Simulation summary

According to r²SCAN ΔSCF on r²SCAN+rVV10 geometries, a C atom (in a molecule with no bond to the surface; bonded to 2 H and 2 C) of intact adsorbed (2,4-dimethylpentadienyl)(ethylcyclopentadienyl)ruthenium on (0001) face of beta-Si3N4 bearing 6.0 NH2 and 6.0 NH species per square nanometre (adsorption density 0.67 nm⁻²) (remark: not checked against measurements) has a core-level C 1s binding-energy shift (relative to C bonded to 2 H and 2 C in gaseous Ru(EtCp)(dmpd)) of -0.69 eV, an initial-state part of the C 1s shift (relative to C bonded to 2 H and 2 C in gaseous Ru(EtCp)(dmpd)) of 0.05 eV and a final-state (screening) part of the C 1s shift (relative to C bonded to 2 H and 2 C in gaseous Ru(EtCp)(dmpd)) of -0.74 eV.

At the r²SCAN ΔSCF on r²SCAN+rVV10 geometries level, a C atom (in C3H9Si; bonded to 3 H and Si; one of 3 alike) of reacted SiMe3Cl (split into C3H9FSi (with F from the slab, with no bond to the surface) and Cl (on Zn)) on fluorinated wurtzite ZnO(0001), with 5.6 bridging F per nm² (adsorption density 0.92 nm⁻²) (remark: not checked against measurements; the slab has an unscreened polarization field; other products may be lower) shows a C 1s core-level shift with respect to C bound to 3 H and Si in gaseous trimethylchlorosilane of -0.26 eV, an initial-state contribution to the C 1s core-level binding-energy shift relative to C bonded to 3 H and Si in gaseous SiMe3Cl of 0.58 eV and a final-state effect in the C 1s core-level binding energy shift with respect to C coordinated to 3 H and Si in gas-phase TMCS of -0.84 eV.

According to HSE06 ΔSCF on r²SCAN+rVV10 geometries, a C atom (in C4H9S; bonded to 2 H and 2 C; one of 2 alike) of reacted BuSH (split into C4H9S (on Zr) and H (on O)) on monoclinic ZrO2(-111) hydroxylated to 4.5 bridged OH groups/nm² (adsorption density 0.75 nm⁻²) (remark: not checked against measurements; other products may be lower) has a core-level C 1s binding-energy shift (relative to C bonded to 2 H and 2 C in gaseous BuSH, the lower in binding energy of 2 such) of -1.52 eV.

According to HSE06 ΔSCF on r²SCAN+rVV10 geometries, a C atom (in a molecule with no bond to the surface; bonded to 2 H, C and As; one of 3 alike) of intact adsorbed AsEt3 on (101)-oriented α-cristobalite SiO2 with a single-silanol surface concentration of 4.9 × 10¹⁴ cm⁻² (adsorption density 0.61 nm⁻²) (remark: not checked against measurements) has a core-level C 1s binding-energy shift (relative to C bonded to 2 H, C and As in gaseous AsEt3) of 0.01 eV.

According to HSE06 ΔSCF on r²SCAN+rVV10 geometries, a C atom (in C6H16HfN2; bonded to 3 H and C; one of 2 alike) of the adsorbed product of the step O-H* + O-Hf(NEtMe)3* → (O)2Hf(NEtMe)2* + HNEtMe (earlier: Hf(NEtMe)4 binds at O-H and loses NEtMe as HNEtMe) on a-Ta2O5 functionalized with OH at 4.7 groups/nm² (adsorption density 0.79 nm⁻²) (remark: not checked against measurements; one small patch, and a learned potential made the glass; the surface is metastable, as it has a lower form; the product may have lower forms) has a C 1s binding energy shift relative to C bonded to 3 H and one C in gas-phase Hf(NEtMe)4 of -0.68 eV.

According to r²SCAN ΔSCF on r²SCAN+rVV10 geometries, a C atom (in CH3; bonded to 3 H, and to Ga of the surface) of reacted AlMe2Cl (split into CH3AlCl (on Ga and N) and CH3 (on Ga)) on clean GaN(10-10) surface (adsorption density 1.01 nm⁻²) (remark: not checked against measurements; other products may be lower) has a C 1s core-level shift (CLS) referenced to C coordinated by 3 H and Al in the free AlMe2Cl molecule of -1.83 eV, an initial-state contribution to the C 1s core-level shift relative to C bonded to 3 H and Al in gaseous AlMe2Cl of -0.10 eV and a final-state relaxation contribution to the C 1s BE shift with respect to the C atom bonded to 3 H and Al in the gas-phase dimethylaluminum chloride molecule of -1.73 eV.

At the RPBE ΔSCF on r²SCAN+rVV10 geometries level, a C atom (bonded to H, 2 C and Co; one of 2 alike) of intact adsorbed CoCp2 on bare Co(0001) (coverage 1.19 per nm²) (remark: not checked against measurements; partly dissociated, with a bond stretched by over 18%; at best metastable, as a reacted form is lower) shows an E_B(C 1s) + Φ(adsorbate-free surface) − E_B(C 1s of C bonded to 4 H in gas-phase CH4) of -2.01 eV.

At the PBEsol ΔSCF on r²SCAN+rVV10 geometries level, a C atom (bonded to 2 H, N and C; C-N 1.49 Å, C-C 1.52 Å; one of 2 alike) of intact adsorbed SiH2(NEt2)2 on Ru(0001) slab with an ordered (2×2) overlayer of O adatoms in threefold hcp positions (¼ monolayer) (adsorption density 0.57 nm⁻²) (remark: not checked against measurements; partly dissociated, with a bond stretched by over 18%; at best metastable, as a reacted form is lower; a bond of the surface opens) shows a core-level C 1s binding-energy shift (relative to C bonded to 2 H, N and C in gaseous SiH2(NEt2)2, after adding the adsorbate-free surface's work function) of -0.09 eV.

At the all-electron r²SCAN ΔSCF on r²SCAN+rVV10 geometries level, a C atom (bonded to 3 H and Si; one of 4 alike) of gaseous tetramethylsilane (SiMe4) (free molecule) shows a C 1s core-level shift with respect to C bound to 4 H atoms in gaseous CH4 of -1.11 eV.

According to PBEsol ΔSCF on r²SCAN+rVV10 geometries, a C atom (in C9H21O3Ti; bonded to H, O and 2 C; C-O 1.41 Å, C-C 1.52 Å) of the adsorbed product of the step Ti(OiPr)4 → Ti(OiPr)3* + OiPr* on bare (101) surface of anatase TiO2 (adsorption density 0.86 nm⁻²) (remark: not checked against measurements; the product may have lower forms) has a core-level C 1s binding-energy shift (relative to C bonded to H, O and 2 C in gaseous Ti(OiPr)4) of 0.76 eV.

According to PBEsol ΔSCF on r²SCAN+rVV10 geometries, a C atom (in C6H17HfN2O; bonded to 2 H, N and C; C-N 1.49 Å, C-C 1.52 Å) of the adsorbed product of the step O-Hf(NEtMe)3* + H2O → O-Hf(NEtMe)2(OH)* + HNEtMe (earlier: Hf(NEtMe)4 binds at O-H and loses NEtMe as HNEtMe) on a-InGaZnO4 functionalized with OH at 6.9 groups/nm² (adsorption density 0.86 nm⁻²) (remark: not checked against measurements; one small patch, and a learned potential made the glass; the surface is metastable, as it has a lower form; the product may have lower forms) has a shift in C 1s core binding energy relative to carbon attached to 2 H, N and another C in Hf(NMeEt)4 gas of -0.68 eV.

According to HSE06 ΔSCF on r²SCAN+rVV10 geometries, a C atom (bonded to 3 H and Zn, and to Hf of the surface) of intact adsorbed ZnMe2 on hydroxylated monoclinic HfO2 (-111) facet with 2.3 terminal OH and 2.3 μ-OH groups per nm² (adsorption density 0.76 nm⁻²) (remark: not checked against measurements) has a core-level C 1s binding-energy shift (relative to C bonded to 3 H and Zn in gaseous ZnMe2) of -0.80 eV.

According to r²SCAN ΔSCF on r²SCAN+rVV10 geometries, a C atom (bonded to H, 2 C and Ru; one of 5 alike) of intact adsorbed RuCpEt(CO)2 on bare (110)-oriented tungsten surface (adsorption density 0.88 nm⁻²) (remark: not checked against measurements; a charge-transfer final state, so the main line may lie higher) has a core-level C 1s binding-energy shift (relative to C bonded to H, 2 C and Ru in gaseous RuCpEt(CO)2, after adding the adsorbate-free surface's work function) of -0.94 eV and a final-state (screening) part of the C 1s shift (relative to C bonded to H, 2 C and Ru in gaseous RuCpEt(CO)2, after adding the adsorbate-free surface's work function) of -1.98 eV.

At the r²SCAN ΔSCF on r²SCAN+rVV10 geometries level, a C atom (in C2H8NSi; bonded to 3 H and N; one of 2 alike) of reacted SiH3(NMe2) (split into C2H8NSi (on Al and N) and H (on Al)) on clean AlN(10-10) surface (adsorption density 1.08 nm⁻²) (remark: not checked against measurements; other products may be lower) shows a core-level C 1s binding-energy shift (relative to C bonded to 3 H and N in gaseous SiH3(NMe2)) of -0.28 eV, an initial-state part of the C 1s shift (relative to C bonded to 3 H and N in gaseous SiH3(NMe2)) of 1.17 eV and a final-state (screening) part of the C 1s shift (relative to C bonded to 3 H and N in gaseous SiH3(NMe2)) of -1.45 eV.

At the PBEsol ΔSCF on r²SCAN+rVV10 geometries level, a C atom (bonded to O and Mo, and to O of the surface) of intact adsorbed Mo(CO)6 on La2O3(0001) (hexagonal phase, clean surface) (adsorption density 0.83 nm⁻²) (remark: not checked against measurements; a bond of the surface opens; a little less sure, as it converged slowly) shows a C 1s CLS relative to the C bonded to O and Mo in gas-phase molybdenum hexacarbonyl of -2.07 eV.

According to RPBE ΔSCF on r²SCAN+rVV10 geometries, a C atom (bonded to H, 2 C and Zr; one of 5 alike) of intact adsorbed ZrCp(NMe2)3 on bare cubic TaN(100), distorted (coverage 0.65 per nm²) (remark: not checked against measurements; the thin slab distorts; the surface is metastable, as it has a lower form; the slab is probably too thin, so it may be 0.4 eV off; the hole is probably overscreened in this small cell; a charge-transfer final state, so the main line may lie higher) has a core-level C 1s binding-energy shift (relative to C bonded to H, 2 C and Zr in gaseous ZrCp(NMe2)3, after adding the adsorbate-free surface's work function) of -1.27 eV.